Calculated properties

Calculations on AgSnTlS₃ (space group Cmcm) (+1.6% biaxial (001) strain at constant perpendicular cell length) with GGA-PBEsol (remark: doubtful) yield an extinction coefficient at 589 nm of 1.540.

With r²SCAN, we obtain for ordered MgPbSTe₀.₅Se₀.₅ (space group Pm) (remark: doubtful: two programs disagree under PBEsol) an extinction coefficient at 589 nm of 0.025.

Calculations on In3Ga5As7Sb (space group Pm) with mBEEF (remark: doubtful) yield an extinction coefficient at 589 nm of 0.966.

With r²SCANh, we obtain for ordered Sr₂AlGeAs₀.₅P₀.₅ (space group Pm) (remark: doubtful) an extinction coefficient at 589 nm of 1.075.

Calculations on SnS₂ (space group P6̄m2) with HSE06+D3(BJ) (remark: doubtful) yield an extinction coefficient at 589 nm of 0.201.

With TASK, we obtain for ordered AgCNTe₀.₇₅S₀.₂₅ (space group Pm) (+4.5% isotropic strain within the (001) plane) (remark: doubtful) an extinction coefficient at 589 nm of 0.000.

Calculations on AlSn2TaO6 (space group Fm-3m) (on the lattice of ScSn2TaO6) with r²SCAN (remark: doubtful) yield an extinction coefficient at 589 nm of 0.000.

With SCAN, we obtain for In₃PAsSb (space group Pm) (-2.4% [100] uniaxial strain) (remark: doubtful) an extinction coefficient at 589 nm of 1.246.

Calculations on ordered PbSnS₀.₅Te₁.₅ (space group P4mm) with HSE (remark: doubtful) yield an extinction coefficient at 589 nm of 3.368.

With GGA-PBEsol, we obtain for Y₂Zn₁₇ (space group R3̄m) (+2.4% isotropic strain within the (0001) plane) (remark: doubtful) an extinction coefficient at 589 nm of 4.793.

Calculations on Pb₃CdSe₄ (space group Amm2) with evGW0@PBEsol (remark: doubtful) yield an extinction coefficient at 589 nm of 1.326.

With r²SCAN, we obtain for BaYCuNiO5 (space group P4mm) (remark: doubtful: two programs disagree under PBEsol) an extinction coefficient at 589 nm of 2.016.

With mBJ, we obtain for SnCdSSe (space group P2/m) (remark: doubtful) an extinction coefficient at 589 nm of 1.480.

Calculations on In₅GaAs₃Sb₃ (space group Pmm2) with r²SCAN (remark: doubtful) yield an extinction coefficient at 589 nm of 1.199.

Calculations on Ta2WSi3C6 (space group P3m1) with GGA-PBEsol (remark: doubtful: two programs disagree under PBEsol) yield an extinction coefficient at 589 nm of 1.328.

Calculations on P₄Se₂S₃ (space group C2/c) (lattice parameters set to As₄Se₂S₃ values) with r²SCAN+rVV10 (remark: doubtful) yield an extinction coefficient at 589 nm of 0.695.

Calculations on ordered W₀.₇₅Mo₀.₂₅O₃ (space group I4mm) (+1.2% [100] uniaxial strain) with r²SCAN (remark: doubtful) yield an extinction coefficient at 589 nm of 0.474.

With GGA-PBEsol, we obtain for BaBi2S4 (space group Cmcm) (remark: doubtful) an extinction coefficient at 589 nm of 0.893.

With r²SCAN, we obtain for FeAs (space group I4₁md) (remark: doubtful: two programs disagree under PBEsol) an extinction coefficient at 589 nm of 3.099.

Calculations on AgCuTeO₄ (space group I4̄) with GGA-PBEsol (remark: doubtful: two programs disagree under PBEsol) yield an extinction coefficient at 589 nm of 0.790.

Calculations on KBaHgSb (space group P4̄3m) with TASK (remark: doubtful) yield an extinction coefficient at 589 nm of 1.245.

Calculations on InGa3PSb3 (space group Amm2) with GGA-PBEsol (remark: doubtful) yield an extinction coefficient at 589 nm of 1.637.

Calculations on ordered Cd₀.₂Hg₀.₆Mg₀.₂Se (space group Imm2) (at 4.5 GPa) with EV93 (remark: doubtful) yield an extinction coefficient at 589 nm of 0.414 and a refractive index at 193 nm of 2.277.

Calculations on Rh₈CuNi (space group P4/mmm) (at 16 GPa) with GGA-PBEsol (remark: doubtful: two programs disagree under PBEsol) yield an extinction coefficient at 589 nm of 6.016.